{"formula": "MgAl2Se4", "sg": "R-3m", "xc": "PBEsol+D3", "calculated E_gap [eV]": 1.13}
{"formula": "K3RbBr4", "sg": "Cmmm", "case": "on the lattice of K3RbCl4", "xc": "DFT-PBEsol", "softest optical mode frequency at q = 0 (negative if unstable) [1/cm]": 28.17, "mean electronic dielectric constant ε_∞": 2.804, "orientationally averaged refractive index in the long-wavelength limit": 1.675}
{"formula": "As2In5PSb2", "sg": "C2/m, No. 12", "case": "+4.5% shear strain between [001] and [010]", "xc": "DFT-HSE06", "calculated E_gap [eV]": 0.00}
{"formula": "Sb2Sn2Sr", "sg": "R-3m, No. 166", "xc": "PET-OMat-S (machine-learned potential)", "V/N [A^3/atom]": 39.4}
{"formula": "Mo2TaTi2", "sg": "R-3m, No. 166", "xc": "DFT-PBEsol", "in-plane ρ_0 × λ (⊥ c) [10⁻¹⁶ Ω m²]": 9.753, "c-axis resistivity scaling figure of merit (ρ_0λ) [10⁻¹⁶ Ω m²]": 7.527, "polycrystalline Poisson's ratio ν (Hill average)": 0.345, "longitudinal sound speed in the polycrystalline material [km/s]": 5.328, "polycrystalline transverse sound velocity [km/s]": 2.590, "θ_D from the mean sound velocity [K]": 344.1}
{"formula": "CMo3N3Ru", "sg": "Pm, No. 6", "xc": "DFT-PBEsol", "softest optical mode frequency at q = 0 (negative if unstable) [1/cm]": 87.75}
{"formula": "BrKO6Pd", "sg": "P312, No. 149", "xc": "SevenNet-0+D3(BJ) (machine-learned potential)", "softest optical mode frequency at q = 0 (negative if unstable) [1/cm]": 105.9}
{"formula": "RuTa2W2", "sg": "C2/m, No. 12", "xc": "DFT-HSE06", "remark": "without LO-TO splitting", "ω_max(Γ) [1/cm]": 206}